Crystal, Symmetry, Functional, Remark, Energy of mixing from WC and WSi in the P-6m2 structure [meV/atom]
W2SiC, Imm2, AM05, doubtful: it includes the strain energy of another functional's geometry, 400.7